## cubic BAs (F-43m), Ti on B's site, charge -1, 2 unpaired electrons, Ti relaxed off the site, like an interstitial beside a vacancy
r2SCAN results
distance from Ti to B (the 3 nearest B among the neighbors of Ti and of its starting site): 2.21 Å
stretching force constant between Ti and B (the 3 nearest B among the neighbors of Ti and of its starting site): 5.1 eV/Å²
distance from Ti to As (the 3 nearest As among the neighbors of Ti and of its starting site): 2.41 Å
stretching force constant between Ti and As (the 3 nearest As among the neighbors of Ti and of its starting site): 8.9 eV/Å²
distance from Ti to As (the 4th to 6th nearest As among the neighbors of Ti and of its starting site): 2.60 Å
stretching force constant between Ti and As (the 4th to 6th nearest As among the neighbors of Ti and of its starting site): 6.0 eV/Å²